Sn3GeSe4 (Imma) was studied in r²SCAN, where its directionally averaged hole effective mass (harmonic mean) equals 0.136 m₀.
monoclinic Sn₃GeSi₂N₈ (Pm) (-2% equibiaxial strain in (001)) was studied in PBE (remark: doubtful), where its directionally averaged hole effective mass (harmonic mean) equals 1.836 m₀.
Within SCAN, tetragonal ScHf₂TaO₈ (I4̄) is found to have a directionally averaged hole effective mass (harmonic mean) of 1.735 m₀.
thortveitite-type Cd2As2O7 (C2/m) was studied in PBE, where its directionally averaged hole effective mass (harmonic mean) equals 1.709 m₀.
Within PBEsol, monoclinic SiGe₃O₈ (C2) (uniaxially strained by +1% along [100]) (remark: doubtful) is found to have a directionally averaged hole effective mass (harmonic mean) of 2.772 m₀.
Within LDA, InAlSb2 (P-4m2) (+3% shear strain between [001] and [110]) is found to have a directionally averaged hole effective mass (harmonic mean) of 0.094 m₀, a strain energy of 2.891 meV per atom and a shear component of the stress tensor of 0.994 GPa.
Within PBEsol, orthorhombic Mg₂Zn₃O₅ (Imm2) (-0.5% equibiaxial strain in (010)) is found to have a directionally averaged hole effective mass (harmonic mean) of 1.210 m₀, a strain energy of 0.470 meV per atom and an avg. in-plane stress (+ = tension) of -1.094 GPa.
orthorhombic Pb₄SSeTe₂ (Pmm2) (biaxially strained by +1.6% in the (010) plane, cell otherwise fixed) was studied in PBE, where its directionally averaged hole effective mass (harmonic mean) equals 0.137 m₀, its strain energy equals 4.884 meV per atom and its avg. in-plane stress (+ = tension) equals 1.408 GPa.
tetragonal CsBiZr₂O₆ (P4/mmm) was studied in PBEsol (remark: doubtful), where its directionally averaged hole effective mass (harmonic mean) equals 1.905 m₀.
monoclinic Y₂GeSiO₇ (Cm) (uniaxially strained by -1.5% along [001]) was studied in vdW-DF-cx (remark: doubtful), where its directionally averaged hole effective mass (harmonic mean) equals 2.748 m₀.
cubic Sc₃AlN₄ (P4̄3m) was studied in GLLB-SC, where its directionally averaged hole effective mass (harmonic mean) equals 3.410 m₀.
Within r²SCAN, monoclinic Mg₃Zn₅O₈ (Pm) is found to have a directionally averaged hole effective mass (harmonic mean) of 0.958 m₀.
MgCd3S4 (R3m) (+2.4% uniaxial strain along [0001], other dimensions held) was studied in PBEsol, where its directionally averaged hole effective mass (harmonic mean) equals 0.380 m₀, its strain energy equals 3.633 meV per atom and its applied uniaxial stress (σ > 0 for tension) equals 2.245 GPa.
Within PBEsol, orthorhombic Zn₃SSeTe (Imm2) is found to have a directionally averaged hole effective mass (harmonic mean) of 0.230 m₀.
rhombohedral Mg₂TiGeO₆ (R3) (+1.2% equibiaxial strain in (0001)) was studied in PBEsol (remark: doubtful), where its directionally averaged hole effective mass (harmonic mean) equals 1.248 m₀.
tetragonal AgLi₃H₈N₄ (I4̄) (-3% equibiaxial strain in (001)) was studied in revPBE (remark: doubtful), where its directionally averaged hole effective mass (harmonic mean) equals 2.564 m₀.
Within PBE, tetragonal HfZrGeSiO₈ (I4̄) (-1.6% equibiaxial strain in (001)) is found to have a directionally averaged hole effective mass (harmonic mean) of 1.556 m₀, a strain energy of 7.747 meV per atom and an avg. in-plane stress (+ = tension) of -7.564 GPa.
Within PBE, an ultrathin sheet of germanium monosulfide (GeS) (remark: doubtful) is found to have a directionally averaged hole effective mass (harmonic mean) of 0.778 m₀.
Within GFN1-xTB (tight binding), willemite-II silicon nitride (uniaxially strained by +1.6% along [001]) (remark: doubtful) is found to have a directionally averaged hole effective mass (harmonic mean) of 2.429 m₀.
Within PBE, monoclinic In₂GaAlO₆ (Cm) (remark: doubtful) is found to have a directionally averaged hole effective mass (harmonic mean) of 0.799 m₀.
tetragonal CdZnS₂ (P4̄m2) (at 1.5 GPa) was studied in PBE+D3, where its directionally averaged hole effective mass (harmonic mean) equals 0.324 m₀.
monoclinic In₈Te₂Se₃S₃ (Pm) (+1% equibiaxial strain in (001)) was studied in PBE+D3(BJ) (remark: doubtful: the gap is so narrow that the bands may be inverted), where its directionally averaged hole effective mass (harmonic mean) equals 0.118 m₀.
InY2AlN4 (P3m1) (-1% biaxial strain in the (0001) plane) was studied in LDA, where its directionally averaged hole effective mass (harmonic mean) equals 0.459 m₀.
An ultrathin sheet of ZrSnS₄ was studied in PBE, where its directionally averaged hole effective mass (harmonic mean) equals 0.344 m₀.